| Compound | Space group | System | Theory | Remark | E$_f$ [eV per atom] | measured |
|---|---|---|---|---|---|---|
| MoRu$_5$CoAl$_5$ | #119 | - | DFT (PBEsol) | - | -0.57 | - |
| TiNbO$_4$ | #119 | - | r2SCAN meta-GGA | - | -3.07 | - |
| Fe$_4$CoBi$_4$ | #87 | - | r2SCAN meta-GGA | - | 0.21 | - |
| VSnTiS$_6$ | #8 | - | r2SCAN+D3(BJ) | - | -1.02 | - |
| LiTaIrAl | #216 | - | DFT-LDA | - | -0.70 | - |
| Ba5Mn5O13 | P4/m | - | HSE06 hybrid DFT | doubtful: it includes the strain energy of another functional's geometry | -2.29 | - |
| MnNiGe$_4$ | #123 | - | WC | doubtful: it includes the strain energy of another functional's geometry | 0.00 | - |
| Pt2NiCuAl6 | P3m1 | - | r2SCAN+rVV10 | - | -0.74 | - |
| tungsten mononitride | #186 | started as P63mc | DFT-LDA | doubtful: it includes the strain energy of another functional's geometry | -0.62 | WN (phase not stated): formation enthalpy -24 kJ/mol |
| KLaI4 | P4/mmm | - | LAK | - | -1.84 | - |
| TaMoIr$_2$Co$_4$ | #65 | - | SevenNet-l3i5 (machine-learned potential) | - | -0.22 | - |
| Rh4AuMg3 | P4/mmm | - | PET-OMat-S (machine-learned potential) | - | -0.30 | - |
| Pt2NiIrAl6 | P3m1 | - | DFT (PBEsol) | - | -0.84 | - |
| FePt$_2$Ga | #139 | - | optB88-vdW | doubtful: it includes the strain energy of another functional's geometry | -0.32 | - |
| Tl$_4$CdHgSi$_2$S$_8$ | #111 | - | PET-OMat-S (machine-learned potential) | - | -0.52 | - |
| LaCoSi | #129 | - | DFT-LDA | doubtful: it includes the strain energy of another functional's geometry | -0.67 | - |